Simulation summary

At the rev-vdW-DF2 level, Sn2FeNbO6 [Pmm2] (-0.8% axial strain in the [010] direction) shows an a of 3.833 Å, a lattice constant b of 7.734 Å, a c lattice constant of 4.648 Å, a density of 5.811 g/cm^3, an average nearest-neighbor distance ⟨dNN⟩ of 1.963 Å and a minimum first-shell coordination distance d_min of Sn of 2.208 Å. According to DFT-PBE, CoAuRuAl [Pmmm] (at 9 GPa) has a net spin moment of 0.55 μB per atom. At the PET-OMAD-S (machine-learned potential) level, NbWSi4 [Amm2] (-1.2% equibiaxial strain in (010)) shows an atomic volume of 13.8 Å^3/atom. At the DFT-PBEsol level, FePt2Ni [P4/mmm] (+2% uniaxial strain along [001]) shows an atomic volume of 13.3 Å^3/atom. At the DFT-PBEsol level, HfZrC2 [R-3m] shows a DOS within ~0.2 eV of EF of 0.146 states/eV per atom. At the DFT-PBEsol level, Mn2FeNi [P4/mmm] (-2.25% (100) biaxial strain, out-of-plane dimension fixed) shows an average nearest-neighbor distance ⟨dNN⟩ of 2.399 Å, a minimum first-shell coordination distance d_min of Ni of 2.425 Å and a maximum distance from Ni to its first-shell neighbors of 2.425 Å. At the DFT-r2SCAN level, MgHgSeTe [Pmm2] shows a lowest zone-centre optic mode frequency (negative when imaginary) of 27.03 cm-1. At the DFT-PBEsol level, Sn2GeSi3N8 [Pm] (-2% equibiaxial strain in (001)) shows an atomic volume of 12.3 Å^3/atom. According to DFT-r2SCAN, Ba3Ti2SnO9 [Cmm2] (+1.2% axial strain in the [010] direction) has an a of 5.687 Å, a lattice constant b of 17.30 Å, a c lattice constant of 4.102 Å, a density of 6.340 g/cm^3, an average nearest-neighbor distance ⟨dNN⟩ of 2.125 Å and a minimum first-shell coordination distance d_min of O of 1.837 Å. At the rev-vdW-DF2 level, As2Te2S [R3m] shows an atomic volume of 25.4 Å^3/atom. According to DFT-PBEsol, CdZn2S3 [P3m1] (+0.8% equibiaxial strain in (0001)) has an atomic volume of 21.2 Å^3/atom. According to DFT-PBEsol, HfMoCN [P3m1] (-1.5% biaxial strain in the (0001) plane) has an atomic volume of 10.5 Å^3/atom.